scalar-relativistic ωB97M-V predicts that the selenium–tin neutral-atom pair in isolation (b = 0 trajectory on the lowest electronic state found, as a function of relative translational energy) (remark: not checked against measurements) has a distance of closest approach (at 1 eV) of 1.813 Å, a distance of closest approach (at 3 eV) of 1.752 Å, a distance of closest approach (at 10 eV) of 1.617 Å, a distance of closest approach (at 30 eV) of 1.415 Å, a distance of closest approach (at 100 eV) of 1.145 Å and a distance of closest approach (at 300 eV) of 0.908 Å. scalar-relativistic PBE0 predicts that the helium–magnesium neutral-atom pair in isolation (b = 0 trajectory on the lowest electronic state found, as a function of relative translational energy) (remark: not checked against measurements) has a distance of closest approach (at 1000 eV) of 0.1528 Å and a distance of closest approach (at 3000 eV) of 0.0742 Å. scalar-relativistic LDA predicts that the chlorine–lead neutral-atom pair in isolation (b = 0 trajectory on the lowest electronic state found, as a function of relative translational energy) (remark: not checked against measurements; lacks spin-orbit coupling, which matters here) has a distance of closest approach (at 1 eV) of 1.820 Å, a distance of closest approach (at 3 eV) of 1.755 Å, a distance of closest approach (at 10 eV) of 1.610 Å, a distance of closest approach (at 30 eV) of 1.401 Å and a distance of closest approach (at 100 eV) of 1.117 Å. scalar-relativistic LDA gives an isolated pair of neutral Ti and Sb atoms (lowest electronic state found, head-on collision, by centre-of-mass energy) (remark: not checked against measurements) a distance of closest approach (at 1000 eV) of 0.607 Å and a distance of closest approach (at 3000 eV) of 0.422 Å. scalar-relativistic PBE0 predicts that the copper–iridium neutral-atom pair in isolation (b = 0 trajectory on the lowest electronic state found, as a function of relative translational energy) (remark: not checked against measurements; lacks spin-orbit coupling, which matters here) has a distance of closest approach (at 1 eV) of 1.813 Å, a distance of closest approach (at 3 eV) of 1.724 Å, a distance of closest approach (at 10 eV) of 1.552 Å, a distance of closest approach (at 30 eV) of 1.338 Å and a distance of closest approach (at 100 eV) of 1.090 Å. scalar-relativistic Hartree-Fock predicts that the neon–manganese neutral-atom pair in isolation (b = 0 trajectory on the lowest electronic state found, as a function of relative translational energy) (remark: not checked against measurements) has a distance of closest approach (at 1 eV) of 2.098 Å, a distance of closest approach (at 3 eV) of 1.692 Å, a distance of closest approach (at 10 eV) of 1.378 Å, a distance of closest approach (at 30 eV) of 1.128 Å, a distance of closest approach (at 100 eV) of 0.831 Å and a distance of closest approach (at 300 eV) of 0.589 Å. scalar-relativistic MP2 predicts that the neon–niobium neutral-atom pair in isolation (b = 0 trajectory on the lowest electronic state found, as a function of relative translational energy) (remark: not checked against measurements) has a distance of closest approach (at 1000 eV) of 0.4706 Å and a distance of closest approach (at 3000 eV) of 0.3072 Å. scalar-relativistic Hartree-Fock predicts that the helium–fluorine neutral-atom pair in isolation (b = 0 trajectory on the lowest electronic state found, as a function of relative translational energy) (remark: not checked against measurements) has a distance of closest approach (at 1 eV) of 1.472 Å, a distance of closest approach (at 3 eV) of 1.198 Å, a distance of closest approach (at 10 eV) of 0.878 Å, a distance of closest approach (at 30 eV) of 0.566 Å, a distance of closest approach (at 100 eV) of 0.3816 Å and a distance of closest approach (at 300 eV) of 0.2486 Å. scalar-relativistic CCSD(T) gives the chromium–strontium neutral-atom pair in isolation (b = 0 trajectory on the lowest electronic state found, as a function of relative translational energy) (remark: not checked against measurements; less sure, as one determinant describes the pair poorly) a distance of closest approach (at 10 eV) of 1.604 Å. scalar-relativistic Hartree-Fock gives the neon–gallium neutral-atom pair in isolation (b = 0 trajectory on the lowest electronic state found, as a function of relative translational energy) (remark: not checked against measurements) a distance of closest approach (at 1000 eV) of 0.4241 Å and a distance of closest approach (at 3000 eV) of 0.2782 Å. scalar-relativistic CCSD(T) predicts that the iron–osmium neutral-atom pair in isolation (b = 0 trajectory on the lowest electronic state found, as a function of relative translational energy) (remark: not checked against measurements; lacks spin-orbit coupling, which matters here) has a distance of closest approach (at 30 eV) of 1.276 Å and a distance of closest approach (at 100 eV) of 1.057 Å. scalar-relativistic r2SCAN gives an isolated pair of neutral Be and Lu atoms (lowest electronic state found, head-on collision, by centre-of-mass energy) (remark: not checked against measurements) a distance of closest approach (at 1000 eV) of 0.3813 Å and a distance of closest approach (at 3000 eV) of 0.2442 Å. scalar-relativistic MP2 gives the copper–molybdenum neutral-atom pair in isolation (b = 0 trajectory on the lowest electronic state found, as a function of relative translational energy) (remark: not checked against measurements; less sure, as one determinant describes the pair poorly) a distance of closest approach (at 3 eV) of 1.751 Å, a distance of closest approach (at 10 eV) of 1.529 Å, a distance of closest approach (at 30 eV) of 1.295 Å and a distance of closest approach (at 100 eV) of 1.037 Å. scalar-relativistic MP2 gives an isolated pair of neutral Cl and Fe atoms (lowest electronic state found, head-on collision, by centre-of-mass energy) (remark: not checked against measurements) a distance of closest approach (at 3000 eV) of 0.3184 Å. scalar-relativistic LDA predicts that the barium–tantalum neutral-atom pair in isolation (b = 0 trajectory on the lowest electronic state found, as a function of relative translational energy) (remark: not checked against measurements) has a distance of closest approach (at 300 eV) of 1.005 Å, a distance of closest approach (at 1000 eV) of 0.752 Å and a distance of closest approach (at 3000 eV) of 0.556 Å. scalar-relativistic r2SCAN gives the oxygen–rubidium neutral-atom pair in isolation (b = 0 trajectory on the lowest electronic state found, as a function of relative translational energy) (remark: not checked against measurements) a distance of closest approach (at 1000 eV) of 0.424 Å and a distance of closest approach (at 3000 eV) of 0.2746 Å. scalar-relativistic LDA gives the antimony–iridium neutral-atom pair in isolation (b = 0 trajectory on the lowest electronic state found, as a function of relative translational energy) (remark: not checked against measurements) a distance of closest approach (at 1000 eV) of 0.755 Å and a distance of closest approach (at 3000 eV) of 0.557 Å. scalar-relativistic Hartree-Fock gives an isolated pair of neutral H and Au atoms (lowest electronic state found, head-on collision, by centre-of-mass energy) (remark: not checked against measurements) a distance of closest approach (at 1000 eV) of 0.2261 Å and a distance of closest approach (at 3000 eV) of 0.132 Å. scalar-relativistic MP2 predicts that the helium–chlorine neutral-atom pair in isolation (b = 0 trajectory on the lowest electronic state found, as a function of relative translational energy) (remark: not checked against measurements) has a distance of closest approach (at 1000 eV) of 0.183 Å and a distance of closest approach (at 3000 eV) of 0.0928 Å. scalar-relativistic LDA gives the selenium–lanthanum neutral-atom pair in isolation (b = 0 trajectory on the lowest electronic state found, as a function of relative translational energy) (remark: not checked against measurements) a distance of closest approach (at 1 eV) of 1.857 Å, a distance of closest approach (at 3 eV) of 1.807 Å, a distance of closest approach (at 10 eV) of 1.680 Å, a distance of closest approach (at 30 eV) of 1.484 Å, a distance of closest approach (at 100 eV) of 1.199 Å and a distance of closest approach (at 300 eV) of 0.928 Å. scalar-relativistic Hartree-Fock predicts that the nitrogen–potassium neutral-atom pair in isolation (b = 0 trajectory on the lowest electronic state found, as a function of relative translational energy) (remark: not checked against measurements) has a distance of closest approach (at 1000 eV) of 0.3348 Å and a distance of closest approach (at 3000 eV) of 0.2025 Å. scalar-relativistic MP2 gives the cobalt–bromine neutral-atom pair in isolation (b = 0 trajectory on the lowest electronic state found, as a function of relative translational energy) (remark: not checked against measurements) a distance of closest approach (at 1000 eV) of 0.570 Å. scalar-relativistic ωB97M-V gives an isolated pair of neutral B and Cs atoms (lowest electronic state found, head-on collision, by centre-of-mass energy) (remark: not checked against measurements) a distance of closest approach (at 1 eV) of 1.981 Å, a distance of closest approach (at 3 eV) of 1.779 Å, a distance of closest approach (at 10 eV) of 1.480 Å, a distance of closest approach (at 30 eV) of 1.205 Å, a distance of closest approach (at 100 eV) of 0.899 Å and a distance of closest approach (at 300 eV) of 0.639 Å. scalar-relativistic Hartree-Fock predicts that an isolated pair of neutral N and Sr atoms (lowest electronic state found, head-on collision, by centre-of-mass energy) (remark: not checked against measurements) has a distance of closest approach (at 1 eV) of 1.912 Å, a distance of closest approach (at 3 eV) of 1.702 Å, a distance of closest approach (at 10 eV) of 1.350 Å, a distance of closest approach (at 30 eV) of 1.087 Å, a distance of closest approach (at 100 eV) of 0.843 Å and a distance of closest approach (at 300 eV) of 0.627 Å. scalar-relativistic LDA gives an isolated pair of neutral Ge and Pd atoms (lowest electronic state found, head-on collision, by centre-of-mass energy) (remark: not checked against measurements) a distance of closest approach (at 1000 eV) of 0.626 Å and a distance of closest approach (at 3000 eV) of 0.4534 Å. scalar-relativistic CCSD(T) gives the oxygen–vanadium neutral-atom pair in isolation (b = 0 trajectory on the lowest electronic state found, as a function of relative translational energy) (remark: not checked against measurements) a distance of closest approach (at 1 eV) of 1.197 Å, a distance of closest approach (at 3 eV) of 1.161 Å, a distance of closest approach (at 10 eV) of 1.068 Å, a distance of closest approach (at 30 eV) of 0.921 Å, a distance of closest approach (at 100 eV) of 0.727 Å and a distance of closest approach (at 300 eV) of 0.555 Å. scalar-relativistic Hartree-Fock predicts that an isolated pair of neutral Se and Mo atoms (lowest electronic state found, head-on collision, by centre-of-mass energy) (remark: not checked against measurements) has a distance of closest approach (at 1000 eV) of 0.627 Å and a distance of closest approach (at 3000 eV) of 0.452 Å. scalar-relativistic LDA gives the silicon–titanium neutral-atom pair in isolation (b = 0 trajectory on the lowest electronic state found, as a function of relative translational energy) (remark: not checked against measurements) a distance of closest approach (at 1000 eV) of 0.4361 Å and a distance of closest approach (at 3000 eV) of 0.2833 Å. scalar-relativistic LDA gives the potassium–nickel neutral-atom pair in isolation (b = 0 trajectory on the lowest electronic state found, as a function of relative translational energy) (remark: not checked against measurements) a distance of closest approach (at 1 eV) of 1.580 Å, a distance of closest approach (at 3 eV) of 1.491 Å, a distance of closest approach (at 10 eV) of 1.332 Å, a distance of closest approach (at 30 eV) of 1.141 Å, a distance of closest approach (at 100 eV) of 0.898 Å and a distance of closest approach (at 300 eV) of 0.694 Å. scalar-relativistic MP2 gives the chromium–nickel neutral-atom pair in isolation (b = 0 trajectory on the lowest electronic state found, as a function of relative translational energy) (remark: not checked against measurements; far from CCSD(T), as second order isn't enough) a distance of closest approach (at 30 eV) of 1.124 Å. scalar-relativistic PBE0 predicts that the chromium–gallium neutral-atom pair in isolation (b = 0 trajectory on the lowest electronic state found, as a function of relative translational energy) (remark: not checked against measurements) has a distance of closest approach (at 1 eV) of 1.955 Å, a distance of closest approach (at 3 eV) of 1.783 Å, a distance of closest approach (at 10 eV) of 1.526 Å, a distance of closest approach (at 30 eV) of 1.265 Å, a distance of closest approach (at 100 eV) of 0.991 Å and a distance of closest approach (at 300 eV) of 0.749 Å. scalar-relativistic LDA gives the sulfur–iron neutral-atom pair in isolation (b = 0 trajectory on the lowest electronic state found, as a function of relative translational energy) (remark: not checked against measurements) a distance of closest approach (at 1000 eV) of 0.4663 Å and a distance of closest approach (at 3000 eV) of 0.3112 Å.